First-principles data

According to PBEsol+SOC, CaAsH (#11) has a min. optical phonon freq. at Γ (imag. as negative) of 72.18 1/cm.